Simulation summary

Compound, Symmetry, System, Theory, Density of states within about 0.4 eV of the Fermi level [states/eV per atom]
orthorhombic CaMg4Ir, Pmma, "neutral Ca-on-Ir antisite (Ca_Ir), cell size N_atoms = 24", mBEEF, 0.547
monoclinic YHf5N6, C2/m, -, optB88-vdW, 0.305